Calculated properties

When an unsupported 8-cation-layer (011) slab cleaved from ferroelectric o-ZrO2 (Pca21) (polar axis c, with 3 HCl taken up on each face per 38 Å² cell) is calculated with r2SCAN+rVV10 (remark: not checked against measurements; it may have no barrier to the lower form; only metastable), the mean bond distance to the cation for 1-coordinate H2O on the positively polarised face is 2.17 Å and the mean Bader charge of H2O ligands bound to 1 cation on the face at the positive end of the polarization is -0.01 e.